Within LAK, Cd₃Ir₂Ag in P4/mmm is found to have a DOS near EF (about ±0.2 eV) of 0.350 states/eV per atom.